Au3NiCu4Sn4 in Amm2
functional: SevenNet-l3i5 (machine-learned potential)
bulk modulus B: 98 GPa